DFT-HSE06 predicts that a lutetium dopant on a scandium site (Lu_{Sc}) in cubic ScIrRh6 (#225) (1 of 4 replaced) has a substitution energy of 0.65 eV. DFT-HSE06 predicts that trigonal CoIn8 (#157) has a D(E) averaged from about 0.4 eV below to about 0.4 eV above EF of 0.381 states/eV per atom. DFT-HSE06 gives orthorhombic MgZn4S4Se (100) (#44) (3.9 Å thick film) an electron affinity of 2.92 eV. DFT-PBEsol gives tetragonal Ti4IrCo (110) (#123) (8.5 Å thick film) a net magnetization of 0.00 μB per atom. DFT-r2SCAN gives a sheet of Ti2Pt3S5Se5 (Cm) (2 layers) (remark: doubtful) an electron affinity of 5.61 eV. DFT-r2SCAN predicts that monoclinic SrTeF6 (010) (#12) (9.5 Å thick film) has an ionization potential of 6.51 eV. DFT-r2SCAN gives stannite Cu2ZnGeTe4 a cell volume per atom of 27.2 Å^3/atom. HSE06+D3(BJ) gives an iodine dopant on a sulfur site (I_{S}) in 1T-TiS2 (1 of 18 replaced) (remark: doubtful: it includes the strain energy of another functional's geometry) a substitution energy of 0.68 eV. DFT-PBEsol predicts that the (10-10) surface of Ru3Ir2Co (P-3m1) (6.9 Å film) has a D(E) averaged from about 0.2 eV below to about 0.2 eV above EF of 1.360 states/eV per atom, a spin polarization P close to the Fermi level of -1.83 % and a largest on-site spin moment of 1.403 μB. DFT-r2SCAN predicts that cubic TiPdZn2 (110) (#216) (8.6 Å thick film) has a work function Φ of 4.37 eV. DFT-r2SCAN predicts that Ta4CuGa (P4/mcc) has a cell parameter a of 6.262 Å and a length of lattice vector c of 5.002 Å. r2SCAN+rVV10 gives a neutral zinc vacancy (V_{Zn}) (site 3 of 7) in rhombohedral Zn7S4Te3 (#160) (42-atom supercell, referenced to the pure elements) a formation enthalpy of 3.85 eV.